We ran VASP (PBEsol) on Ta-doped WS₂ (10^18.4 cm⁻³) grown at 650 °C with an anion share of 0.3 (remark: an upper limit) and found that its log10 of the compensating charge per cm³ is 12.

When Li2PdH2 (I4/mmm) is calculated with r2SCAN meta-GGA, the net moment is 0.00 μB/atom.